Simulation summary

crystal; space group; method; wavelength at the reflectance minimum [nm]; reflectance at the dip minimum [%]
KAuTe; P6_3/mmc; r2SCAN+rVV10; 660; 23
Sn4AsTe3; P4/mmm; r2SCAN+rVV10; 500; 69
Ca3Ag2Au2; Cmmm; r²SCAN; 580; 55
ordered CaZn2In1.5Al0.5; P-4m2; r²SCAN; 480; 54